Simulation summary

crystal, space group, case, functional, remark, result
Ni₅SiAs, P4/mmm, "P dopant on an As site, 1 in 4", DFT-r2SCAN, -, lattice constant a 3.588 Å; c-axis length 6.205 Å; average of the 8 shortest interatomic distances from the doping site 2.262 Å; relative change in mean atomic volume -1.395 %
Tb₂Ba₃O₅Cl₂, I4/mmm, -, HISS, -, theoretical occupied-unoccupied gap 4.791 eV; largest single-site spin moment (m_max) 5.849 μB
cubic GaV₄S₈, -, -, PET-OMat-S (machine-learned potential), -, ΔHf -0.92 eV per atom
In₂ScRbCl₆, R3, "Zn dopant on an In site (site 2 of 2), 1 in 6", DFT (LDA), "doubtful: the moment doesn't fit the electron count, so bands are partly filled on this k-mesh", net magnetic moment of the simulation cell (spin only) 0.778 μB; largest single-site spin moment (m_max) 0.237 μB